Calculated properties

Formula & Space group & Functional & Result \\
\hline
AgAu2Ga2Sr & P-3m1, No. 164 & r2SCAN meta-GGA & λ at the reflectance dip 410 nm; dip reflectivity R_dip 50 % \\
Am2I3O & C2/m, No. 12 & r2SCAN+rVV10 & E_f -2.0 eV atom⁻¹ \\
AgCuIn2S4 & I-42m, No. 121 & GW (G0W0@r2SCAN) & Z_VBM 0.65; QP renormalization factor Z_CBM 0.71 \\
Ga5I6Na & C2/m, No. 12 & r2SCAN+rVV10 & EFG tensor eigenvalue V_zz for Na 0.061 ×10²¹ V/m²; η of the EFG at Na 0.01; magnitude of C_Q(Na) 0.152 MHz; highest-frequency Na NQR line 0.076 MHz \\
CsRbSe3V & C2/m, No. 12 & r2SCAN+rVV10 & magnetic moment 0.0 Bohr magnetons per atom \\
Al4Au3CuY2 & P-4m2, No. 115 & r2SCAN meta-GGA & bulk modulus B 111 GPa \\
MgSc3 & Immm, No. 71 & r2SCAN meta-GGA & optical absorption per unit volume of a small spherical particle in water between 400 and 700 nm 26 μm²/μm³; optical absorption per unit volume of a small spherical particle in water between 700 and 1350 nm 6.4 μm²/μm³ \\
Zr2Ni9Al & P4/mmm & r2SCAN meta-GGA & cell volume per atom 12 A^3/atom \\